crystal; system; theory; remark; result
methylated amorphous SiO2 (a model of SiOCH), with 2.8 Si-CH3 and 1.4 OH per nm²; reaction O-H* + MoOCl4 → O-MoOCl3* + HCl, 1.45 nm² cell; r2SCAN+rVV10; "one patch of a glass that a learned potential made; the slab may have a lower form"; "Bader charge of the reacting O atom at the transition state -1.40 e; Bader charge of the reacting H atom at the transition state 0.53 e; Bader charge of the reacting Mo atom at the transition state 2.50 e; Bader charge of the reacting Cl atom at the transition state -0.58 e"
amorphous Al2O3 film surface with an areal OH density of 7.2/nm²; "reaction O-H* + MoOF4 → O-MoOF3* + HF at a full inhibitor layer of (dimethylamino)trimethylsilane (bound by SiMe3(NMe2) + H* → SiC3H9* + C2H7N; 2.7 per nm²), less one molecule per cell,, A = 1.11 nm² per cell"; r2SCAN+rVV10; "one patch of a glass that a learned potential made; the slab has a lower form"; "Bader charge of the reacting O atom at the transition state -1.28 e; Bader charge of the reacting H atom at the transition state 0.66 e; Bader charge of the reacting Mo atom at the transition state 2.99 e; Bader charge of the reacting F atom at the transition state -0.74 e"